Calculated properties

Calculations on LiVOF₃ (P2₁) with r2SCAN+U yield a shear modulus of 31 GPa and a Young's modulus of 75 GPa.
With DFT-r2SCAN, we obtain for Zr2CO (R-3m) a shear modulus of 121 GPa and a Young's modulus of 304 GPa.
With r2SCAN+U+rVV10, we obtain for Li4Co3Sb5O16 (Cm) a shear modulus of 46 GPa and a Young's modulus of 117 GPa.
Calculations on Rb₂AlF₅ (rubidium pentafluoroaluminate) (P4/mmm) with DFT-r2SCAN yield a shear modulus of 18 GPa and a Young's modulus of 45 GPa.
With DFT-r2SCAN, we obtain for CeOs₂Si₂ (I4/mmm) a shear modulus of 91 GPa and a Young's modulus of 229 GPa.
Calculations on 6H-barium ruthenate with DFT-r2SCAN yield a shear modulus of 62 GPa and a Young's modulus of 163 GPa.
Calculations on HT-TiPtGe with DFT-r2SCAN yield a shear modulus of 80 GPa and a Young's modulus of 210 GPa.
Calculations on MoO(PO4) (P4/n) with r2SCAN+rVV10 yield a shear modulus of 56 GPa and a Young's modulus of 131 GPa.